With GGA-PBEsol, we obtain for Hf2O9Sr3Ta (#123) an average DOS within approximately ±0.4 eV of the Fermi level of 0.143 states/eV per atom. Calculations on As3GaY2 (#63) (under 6 GPa) with RPBE yield an average DOS within approximately ±0.4 eV of the Fermi level of 0.193 states/eV per atom. With GGA-PBE, we obtain for TiVO4 (Pc) (+1.5% uniaxial strain along [001]) an average DOS within approximately ±0.4 eV of the Fermi level of 0.346 states/eV per atom, a spin polarisation in the vicinity of the Fermi level of 90.05 %, a maximum spin magnetic moment on a single atom of 0.752 μ_B, a strain-induced change in total energy of 1.402 meV per atom and a longitudinal stress in uniaxial tension (+) or compression (−) of 2.992 GPa. With GGA-PBEsol, we obtain for GePt2SiTi2 (#31) (+1% axial strain along [010] at fixed cross-section) (remark: doubtful: the average over energy may be far from the value at the Fermi level itself, and can even change the other way) an average DOS within approximately ±0.4 eV of the Fermi level of 0.447 states/eV per atom. Calculations on Ni8GeSi3 (Pm) with GGA-PBEsol yield an average DOS within approximately ±0.4 eV of the Fermi level of 0.427 states/eV per atom. With rVV10, we obtain for Bi3BrCl2Zn6 (#157) an average DOS within approximately ±0.4 eV of the Fermi level of 0.210 states/eV per atom. Calculations on IrCo3Si8 (R-3m) (at 7.5 GPa) with GGA-PBEsol yield an average DOS within approximately ±0.4 eV of the Fermi level of 0.322 states/eV per atom. With GGA-PBE, we obtain for Nb4CoSi (P4/mcc) an average DOS within approximately ±0.4 eV of the Fermi level of 0.937 states/eV per atom. Calculations on black As (under 2 GPa) with vdW-DF-C09 yield an average DOS within approximately ±0.4 eV of the Fermi level of 0.134 states/eV per atom. Calculations on In2B4N3Sb3 (P3m1) with LDA yield an average DOS within approximately ±0.4 eV of the Fermi level of 0.183 states/eV per atom. With PW91, we obtain for CoNi4Si10 (#71) (+3% axial strain along [001] at fixed cross-section) an average DOS within approximately ±0.4 eV of the Fermi level of 0.260 states/eV per atom, a strain-induced change in total energy of 8.596 meV per atom and a longitudinal stress in uniaxial tension (+) or compression (−) of 6.529 GPa. With optB88-vdW, we obtain for HfNb3Si4 (#59) an average DOS within approximately ±0.4 eV of the Fermi level of 0.488 states/eV per atom. With BLYP, we obtain for Al3C5Hf3 (#194) an average DOS within approximately ±0.4 eV of the Fermi level of 0.082 states/eV per atom. With r2SCAN+rVV10, we obtain for Ta (I4/mmm) an average DOS within approximately ±0.4 eV of the Fermi level of 1.096 states/eV per atom. With GGA-PBEsol, we obtain for Hf2Si8Ti3Zr3 (#25) an average DOS within approximately ±0.4 eV of the Fermi level of 0.552 states/eV per atom. With LAK, we obtain for Ag2Mg (#194) an average DOS within approximately ±0.4 eV of the Fermi level of 0.367 states/eV per atom. Calculations on CrNbO10S2 (#75) (under uniaxial strain of +2% in the [100] direction) with GGA-PBEsol (remark: doubtful) yield an average DOS within approximately ±0.4 eV of the Fermi level of 0.267 states/eV per atom and a spin polarisation in the vicinity of the Fermi level of 49.58 %. With PBE+D3(BJ), we obtain for Hf2MoS5Se3W (#6) an average DOS within approximately ±0.4 eV of the Fermi level of 0.539 states/eV per atom. Calculations on O6RbTe2 (#227) (fixed CsTe2O6 cell) with GGA-PBE yield an average DOS within approximately ±0.4 eV of the Fermi level of 0.074 states/eV per atom. Calculations on Mo3ReS6Se2 (#156) (under +3% shear between [1-100] and [11-20]) with GFN1-xTB (tight binding) yield an average DOS within approximately ±0.4 eV of the Fermi level of 0.247 states/eV per atom, a strain-induced change in total energy of 1.679 meV per atom and a τ of 1.022 GPa. With GGA-PBEsol, we obtain for NbSi8TaTi2V4 (#38) an average DOS within approximately ±0.4 eV of the Fermi level of 0.613 states/eV per atom. Calculations on HfO8Ti2V (#3) (under uniaxial strain of -1% in the [010] direction) with LDA (remark: doubtful) yield an average DOS within approximately ±0.4 eV of the Fermi level of 0.276 states/eV per atom and a spin polarisation in the vicinity of the Fermi level of 78.88 %. With GGA-PBE, we obtain for InKP2Te7 (#5) an average DOS within approximately ±0.4 eV of the Fermi level of 0.350 states/eV per atom. Calculations on C5Si7 (#156) (under 1.5 GPa) with GGA-PBEsol yield an average DOS within approximately ±0.4 eV of the Fermi level of 0.181 states/eV per atom. Calculations on TaNb7C4N4 (C2) with r2SCAN+rVV10 yield an average DOS within approximately ±0.4 eV of the Fermi level of 0.516 states/eV per atom. Calculations on MoN3W2 (#156) (under biaxial strain of +2% in the (0001) plane) with r2SCAN+rVV10 yield an average DOS within approximately ±0.4 eV of the Fermi level of 0.697 states/eV per atom. Calculations on HfSi8Ti3Zr4 (#6) (under biaxial strain of +0.75% in the (001) plane) with WC yield an average DOS within approximately ±0.4 eV of the Fermi level of 0.372 states/eV per atom. With GGA-PBE, we obtain for MnAu (Pm-3m) (on the lattice of MnZn) an average DOS within approximately ±0.4 eV of the Fermi level of 0.594 states/eV per atom and a maximum spin magnetic moment on a single atom of 3.522 μ_B. Experiment gives unstrained MnAu (phase not stated) an ordered moment of 4.6 μB (for Mn, neutron diffraction). Calculations on SnCd6SeTe6 (Cm) (on the lattice of SnGe6SeTe6) with GGA-PBE yield an average DOS within approximately ±0.4 eV of the Fermi level of 0.197 states/eV per atom. Calculations on CSi2SnTe8 (#156) with r²SCAN yield an average DOS within approximately ±0.4 eV of the Fermi level of 0.722 states/eV per atom. With GGA-PBE, we obtain for Co2Fe2MnNi7 (#47) an average DOS within approximately ±0.4 eV of the Fermi level of 0.877 states/eV per atom, a spin polarisation in the vicinity of the Fermi level of -36.40 % and a maximum spin magnetic moment on a single atom of 3.199 μ_B. With WC, we obtain for MnSeTeZn (#166) (FM state) an average DOS within approximately ±0.4 eV of the Fermi level of 0.487 states/eV per atom, a spin polarisation in the vicinity of the Fermi level of -15.28 % and a maximum spin magnetic moment on a single atom of 3.858 μ_B.